Relaxed structures from a DFT study of N on O's site near the interface of amorphous Al2O3 on amorphous In3GaZn2O8

They can include metastable forms and reference structures, such as a clean host or a free molecule. Learned potentials proposed many of the starting structures, and made any amorphous part.

A periodic cell (Al104Ga20In60NO315Zn40, charge +3, net moment 2 μB), relaxed in HSE06:
540
Lattice="11 11 0 -11 11 0 0 0 26.1985" pbc="T T T"
O 7.533 9.491 0.244
O 0.328 9.991 0.23
O 0.332 21.139 0.197
O -3.416 9.386 0.294
In -2.767 3.482 0.364
In -2.718 14.44 0.365
In 2.594 3.771 0.584
O -5.464 7.14 0.609
O 5.596 7.181 0.642
Zn -4.107 11.179 0.679
Zn 3.579 11.308 0.732
Zn -7.412 11.357 0.721
In 2.612 14.715 0.686
Zn 6.849 11.218 0.805
O -1.845 5.204 0.874
In -1.542 9.016 1.041
Ga -5.213 16.286 0.993
Ga -5.257 5.257 1.067
In 0.052 5.989 1.103
O -4.984 14.119 1.131
O -1.707 16.042 1.095
In 3.47 18.453 1.056
O 1.344 18.815 1.106
In -1.609 20.244 1.064
In 3.537 7.458 1.188
O 1.363 7.66 1.214
O 5.988 14.172 1.19
In -0.066 17.279 1.192
O 3.907 5.209 1.37
O 3.876 16.202 1.448
Zn 0.067 2.534 1.646
Zn -0.028 13.347 1.564
O -7.725 9.725 1.729
O -1.793 2.366 1.774
O 3.317 9.634 1.752
O 3.398 12.987 1.815
O -1.893 13.143 1.791
Zn -9.66 9.779 1.932
O -7.713 13.074 1.901
Zn 1.386 9.671 1.989
O 0.963 4.246 2.247
O -1.575 18.552 2.3
O -1.261 7.342 2.36
O -5.067 11.122 2.352
O 5.89 11.061 2.519
O 0.896 11.69 2.54
O 1.307 14.432 2.461
O 0.811 0.874 2.584
Zn -2.486 5.663 2.64
O 8.854 10.58 2.606
O -4.408 5.721 2.743
O -2.006 10.281 2.705
O -4.395 16.577 2.683
In -5.631 13.075 2.775
In 5.296 13.11 2.848
Zn -2.458 16.608 2.775
O -7.171 7.268 3.11
O 4.15 7.215 3.231
Zn 4.134 5.115 3.34
Ga 2.267 12.773 3.34
Ga -8.66 12.525 3.439
O 0.508 17.428 3.44
Ga -0.544 11.049 3.514
Zn 4.11 16.219 3.461
Zn -2.145 2.766 3.597
In -6.827 9.386 3.588
In 4.369 9.678 3.55
Ga 10.313 11.13 3.576
Zn -2.191 13.54 3.639
O 0.257 20.473 3.585
O 0.33 9.403 3.792
O -1.544 4.602 4.027
In -3.707 10.546 3.955
O 7.117 13.018 3.954
O -1.552 15.321 4.026
Ga -0.812 18.728 4.006
Ga -0.764 7.841 4.063
O -4.927 8.908 4.127
In 7.324 10.756 4.218
O 3.594 11.604 4.16
O -3.917 12.727 4.178
O -6.23 14.482 4.17
In 0.632 15.425 4.249
Zn 2.22 18.089 4.233
In 0.645 4.59 4.341
In 6.404 6.919 4.324
O -7.513 11.323 4.27
O 4.705 14.562 4.277
In -4.457 6.923 4.575
O 6.092 9.047 4.563
O -1.007 1.524 4.703
O 2.697 5.172 4.726
O -1.002 12.286 4.735
O 1.765 2.605 4.811
O 0.609 6.837 4.754
Zn 2.821 7.076 4.773
O 2.6 16.288 4.829
O -2.476 18.083 4.835
O 1.718 13.608 4.934
O -2.385 7.692 4.952
O -8.083 8.657 5.22
O 3.256 8.881 5.254
Zn 1.151 20.465 5.351
Zn 1.403 9.415 5.473
O 8.998 10.128 5.505
O -4.058 5.048 5.632
In -4.722 13.964 5.639
O -4.063 15.936 5.612
In 6.253 13.802 5.702
O -0.128 19.029 5.761
O 5.156 6.723 5.974
O -3.123 10.422 6.014
In -2.022 15.999 6.017
In 3.185 3.769 6.124
In -2.041 4.781 6.144
Zn 3.648 11.474 6.122
O -5.8 6.927 6.197
Zn -7.397 11.362 6.215
O 6.827 11.672 6.154
In 3.103 14.864 6.182
O 0.077 15.836 6.25
Zn 0.96 1.72 6.372
O 0.032 4.622 6.354
Zn 1.1 12.622 6.463
O -6.453 13.114 6.513
In -1.927 12.012 6.597
In 8.995 12.012 6.561
O 4.398 13.26 6.634
O -0.131 8.923 6.677
O 1.84 10.835 6.692
In -2.109 19.425 6.749
Zn 0.127 6.583 6.764
In 4.895 8.518 6.802
O -9.486 10.704 6.783
O -2.869 13.88 6.759
O -2.945 3 6.854
In -2.238 8.555 6.938
Zn 0.38 17.571 7.025
In -7.086 8.19 7.096
O 2.701 6.789 7.19
Zn -5.079 16.452 7.222
Zn -5.1 5.495 7.269
O -1.746 6.507 7.462
O -6.513 10.226 7.484
O 4.538 10.412 7.513
O -1.677 17.486 7.54
O -0.43 1.789 7.587
O 2.115 2.793 7.668
O 7.022 8.775 7.727
O -0.207 11.959 7.742
O 1.939 13.89 7.765
O 1.795 18.78 7.807
O 4.29 4.536 7.914
N 1.736 6.851 7.942
Ga 0.489 10.145 8.029
O 4.163 15.67 7.99
O -3.905 8.68 8.118
In 6.458 10.981 8.14
Ga 0.983 20.529 8.145
In -4.554 10.698 8.17
O -2.756 11.676 8.518
O 8.378 11.556 8.586
In -7.021 13.478 8.643
O -0.775 20.104 8.588
In 3.909 13.529 8.705
O -4.211 4.97 8.923
O 4.55 7.961 8.896
O -5.084 12.722 8.934
In -3.289 13.843 8.901
O -4.16 15.897 8.868
In 0.326 3.07 9.037
O 5.963 12.895 9.011
In 7.783 13.949 8.964
O -1.064 9.461 9.088
Zn -2.349 5.755 9.186
O -6.647 7.983 9.194
In 0.357 13.925 9.201
Zn -2.311 16.627 9.169
O -1.491 14.851 9.326
O 1.684 9.615 9.432
O -1.514 4.028 9.473
In 3.837 9.926 9.544
In 6.532 8.115 9.728
Zn 1.913 7.65 9.829
O -9.222 9.653 9.809
O -7.688 11.946 9.846
O 3.279 11.904 9.795
Zn 2.143 18.526 9.782
In 4.644 5.327 9.887
In -7.077 9.996 9.902
In -4.5 8.103 10.015
In 4.685 16.287 9.96
O 5.961 10.103 10.167
Ga -0.919 19.159 10.222
O -4.983 10.144 10.273
In -1.757 11.178 10.293
O -2.564 18.261 10.297
O -0.052 1.425 10.386
O 1.679 3.91 10.383
In 9.291 11.307 10.378
O 1.748 14.842 10.418
O -2.57 7.219 10.488
Ga -1.011 8.243 10.497
O -0.059 12.287 10.451
Zn -9.416 11.535 10.618
O -6.519 14.349 10.622
O 0.387 17.946 10.565
Zn 1.626 11.412 10.656
O 4.463 14.331 10.698
O 0.331 7.069 10.805
O 3.059 6.457 10.875
Zn -5.157 12.742 10.928
O -3.081 12.814 10.922
Zn 5.894 12.925 11
O 7.954 12.9 10.979
O 3.084 17.363 11.006
O 5.89 6.548 11.068
O -5.109 6.439 11.187
O -1.196 20.577 11.459
Ga 2.877 3.039 11.562
O -1.312 9.62 11.731
Ga 2.882 13.982 11.655
O 3.486 9.472 11.781
In 1.258 16.408 11.825
In 1.243 5.44 11.873
O -7.301 9.487 12.018
Zn -3.255 17.495 12.105
Zn -3.195 6.445 12.249
In 4.356 7.468 12.226
Zn 5.397 10.324 12.199
In -1.946 2.957 12.336
In -6.598 7.404 12.335
O 2.135 12.422 12.283
O -8.857 12.498 12.263
In -1.993 13.888 12.259
O -0.274 14.942 12.411
O -0.287 4.063 12.572
O 5.343 12.154 12.629
O -3.161 15.646 12.619
O -4.814 8.482 12.727
Zn -5.471 10.303 12.731
O -5.646 12.202 12.673
O 2.883 4.377 12.802
O -3.198 4.611 12.782
O 6.013 8.63 12.764
O 2.811 15.302 12.89
Ga -1.133 20.013 13.264
O -0.925 1.36 13.361
Ga -1.116 8.996 13.446
O -0.967 12.341 13.375
O -2.459 18.734 13.418
Ga 0.911 1.498 13.601
O -2.338 7.579 13.626
In 2.467 9.463 13.642
Ga 0.861 12.476 13.585
In -8.562 9.425 13.655
O 0.565 19.427 13.716
O 0.598 8.449 13.835
O 0.717 16.75 13.909
O 0.848 5.756 14.037
O 3.377 7.564 13.99
O 3.329 18.496 14.022
Al -0.099 15.247 14.129
Ga -5.1 13.019 14.19
Al -3.815 4.141 14.345
Al 0.002 4.275 14.295
Ga 5.95 12.679 14.274
O -3.257 13.443 14.297
O 5.51 14.596 14.313
O -5.363 14.853 14.272
Al -3.568 15.283 14.294
Zn 3.82 4.497 14.396
O 7.746 13.403 14.37
O -9.592 10.992 14.525
O 1.415 11.015 14.544
Zn 3.755 15.344 14.475
In -3.926 8.528 14.63
In 7.017 8.709 14.563
O -4.663 10.474 14.67
O 0.914 13.932 14.722
O 1.011 2.916 14.759
O 9.411 9.974 14.802
O 6.442 10.728 14.757
O -1.61 9.961 14.947
Al 0.684 18.121 14.923
Al 0.724 7.144 15.027
O -1.615 15.511 14.994
In -1.867 12.088 15.268
In 9.19 12.085 15.289
O -1.4 4.45 15.367
O -3.763 16.725 15.375
O -3.775 5.567 15.457
O -7.964 9.353 15.718
O 3.071 9.415 15.719
O -0.866 18.282 15.819
O 4.055 5.815 15.903
O -0.817 7.272 15.939
Al -7.415 7.606 15.862
Al 3.637 7.673 15.851
O 5.607 7.74 15.945
O -5.708 12.593 15.926
O 4.01 16.759 15.943
Al -2.066 16.969 15.939
Al -2.071 5.989 16.031
O -5.404 7.662 15.959
O 5.282 12.568 16.073
O 1.934 6.918 16.248
Al -9.171 10.535 16.244
O 1.854 17.847 16.184
O 3.061 3.562 16.275
Al 1.831 10.557 16.262
Al -4.866 11.063 16.3
O 2.976 14.529 16.3
Al -1.275 19.993 16.276
Al 5.756 5.911 16.42
Al -1.256 8.968 16.404
Al 1.284 2.664 16.546
Al -5.297 5.864 16.484
Al 6.218 11.116 16.46
Al 1.18 13.663 16.488
O 8.028 8.565 16.584
O -0.552 2.084 16.712
Al 2.416 5.231 16.713
O -2.955 8.45 16.653
O -0.645 13.105 16.69
Al 2.33 16.196 16.735
O -3.197 11.438 16.806
O -8.886 12.145 16.843
O 0.303 9.744 16.938
O 7.919 11.427 16.878
O 1.998 12.174 16.906
Al -6.422 13.897 16.948
O 0.273 20.736 16.896
O 0.727 4.366 17.029
Al 4.524 13.885 16.991
O 0.617 15.32 17.064
Al -1.197 3.688 17.248
O -5.258 15.227 17.238
O 5.688 15.204 17.303
O -5.519 9.846 17.396
O 5.501 9.863 17.441
Al -4.49 8.275 17.519
Al 6.532 8.307 17.498
Al -1.23 14.607 17.451
O -2.122 16.181 17.52
O -2.117 5.259 17.658
O -2.944 2.953 17.756
O -7.186 7.749 17.867
O 3.851 7.785 17.874
O -2.974 13.912 17.862
O -4.423 6.435 18.003
O -4.373 17.457 17.977
Al -3.744 4.488 18.13
Al -3.734 15.498 18.127
O -8.42 10.261 18.198
O 2.588 10.306 18.226
Al -6.934 9.404 18.34
Al 4.07 9.433 18.358
Al -3.1 12.256 18.368
Al 7.938 12.334 18.382
O -6.772 13.04 18.43
O 2.578 5.338 18.462
O 4.145 13.085 18.492
O 2.506 16.32 18.48
Al 0.809 20.635 18.635
O 1.462 2.598 18.728
Al 0.84 9.656 18.669
Al -8.441 12.138 18.673
Al 2.513 12.174 18.732
O 1.392 13.6 18.871
Al 1.104 4.409 19.035
Al 2.698 7.001 18.952
Al 2.677 17.978 18.974
O -0.762 3.549 19.096
O 6.453 11.698 19.143
Al 1.079 15.391 19.138
O 1.33 8.053 19.19
O -0.867 9.118 19.229
O -4.536 11.617 19.185
O -0.835 14.522 19.244
O 1.298 19.022 19.15
O -4.205 8.566 19.268
O 6.822 8.591 19.257
O -0.867 20.129 19.265
Al -0.104 1.902 19.449
O 0.062 5.806 19.445
O -1.689 11.91 19.383
O 9.329 11.961 19.39
O -10.222 11.235 19.497
O 0.01 16.775 19.495
O 0.761 11.225 19.589
Al -0.137 12.88 19.591
Al -3.799 6.833 19.715
Al -3.793 17.871 19.708
O -3.532 4.776 19.883
Al -1.567 5.082 19.863
Al -0.343 7.477 19.91
Al -5.937 12.571 19.945
O -3.511 15.794 19.887
Al -0.352 18.477 19.926
O -2.085 6.851 20.036
Al 5.04 12.605 19.971
Al -1.585 16.078 20.035
O -6.487 9.396 20.136
O 4.514 9.41 20.15
O -2.09 17.85 20.083
Al 9.46 10.407 20.238
Al -4.633 10.024 20.3
Al 6.358 10.051 20.277
Al -1.524 10.366 20.251
O -7.644 11.902 20.373
O 3.316 11.927 20.424
O 3.425 6.832 20.551
O 3.407 17.808 20.564
O 1.857 4.327 20.855
O -5.089 6.429 20.893
O 5.929 6.453 20.893
O -5.105 13.893 20.93
O 7.951 10.274 21.049
O 5.873 13.884 20.975
O 1.798 15.351 20.951
O -3.029 10.21 21.074
O 0.463 1.932 21.193
Al -6.197 7.801 21.285
Al 4.81 7.822 21.304
O 0.406 12.912 21.33
Al -4.878 15.701 21.311
Al 6.12 15.674 21.32
Al -10.065 11.224 21.383
O -5.432 11.416 21.406
O 5.547 11.419 21.374
O -8.945 9.868 21.537
Al -7.232 10.504 21.463
Al 3.781 10.54 21.478
Al 0.94 11.193 21.471
O -1.198 4.665 21.568
Al 2.939 5.518 21.608
O 0.134 7.461 21.63
O 2.083 9.841 21.58
O 0.164 18.462 21.627
O -0.595 10.379 21.732
O 10.399 10.453 21.705
O -1.197 15.655 21.721
Al 2.926 16.529 21.675
Al 1.391 3.104 22.022
O -4.864 8.824 21.968
O 6.144 8.854 21.971
Al 1.346 14.115 22.127
O 4.363 4.615 22.203
Al -4.54 12.768 22.235
O 4.329 15.592 22.239
Al 6.471 12.729 22.289
Al 1.708 8.139 22.385
Al 1.684 19.195 22.388
Al 0.089 5.744 22.457
O 3.61 8.234 22.623
O -7.391 8.321 22.571
Al -3.432 9.511 22.634
Al 7.545 9.628 22.633
Al 0.129 16.794 22.574
O -2.855 13.207 22.712
O 8.136 13.3 22.66
O -3.834 4.856 22.829
O 1.858 6.28 22.772
O -3.829 15.82 22.832
O 1.897 17.358 22.839
Al -2.193 4.087 22.921
O -8.23 13.434 22.973
O 2.729 13.39 23.021
Al -2.237 14.967 22.973
O 0.597 4.007 23.252
O -7.051 10.922 23.275
O 3.963 10.919 23.299
Al -0.541 9.923 23.409
O -10.028 11.478 23.414
O 0.675 15.079 23.395
Al -0.555 21.078 23.401
O -2.017 8.822 23.455
O 8.967 8.972 23.463
O 0.968 11.387 23.45
Al -6.857 14.42 23.491
Al 4.107 14.386 23.517
O -3.943 10.979 23.622
O 7.018 11.113 23.566
O -5.418 13.384 23.666
O 5.555 13.382 23.698
O -1.173 5.828 23.752
Al -8.383 11.881 23.838
O 0.766 8.774 23.883
Al 2.609 11.833 23.881
O -1.028 17.029 23.864
O 0.725 19.878 23.855
O -6.006 6.458 24.084
Al -4.487 5.728 24.237
O 5.029 6.425 24.151
Al -6.881 7.913 24.188
Al 4.138 7.879 24.243
Al -2.623 12.209 24.196
Al 8.481 12.498 24.232
Al -4.418 16.753 24.241
Al -5.622 10.765 24.298
Al 5.401 10.803 24.332
Al -1.763 7.306 24.399
Al -1.741 18.469 24.402
O -1.692 3.333 24.564
O -1.22 11.2 24.563
O 9.804 11.359 24.56
O -1.695 14.501 24.623
O -5.627 9.084 24.823
O 5.369 9.099 24.814
O -3.427 18.123 24.836
Al 0.04 3.803 24.874
O -3.454 7.065 24.853
Al 0.03 14.861 24.995
Al 0.499 0.657 25.337
Al 0.47 11.559 25.329
O -6.98 14.381 25.276
O 3.971 14.374 25.302
O 2.802 19.085 25.326
O 2.835 8.009 25.413
O -8.678 11.663 25.52
O -4.481 4.567 25.578
Al 1.061 8.381 25.634
O 2.282 11.577 25.555
O -3.542 12.727 25.619
Al -5.323 13.559 25.572
Al 5.653 13.596 25.607
O -4.389 15.592 25.59
Al 1.022 19.515 25.598
O 7.428 12.774 25.657
O 1.061 4.896 25.827
O -0.699 7.663 25.783
Al -4.476 8.163 25.813
Al 6.541 8.209 25.803
O -5.831 11.736 25.779
O 5.171 11.741 25.834
O 0.321 13.267 25.832
O -0.755 18.85 25.83
O 0.421 2.357 25.884
O 0.961 15.851 26.154
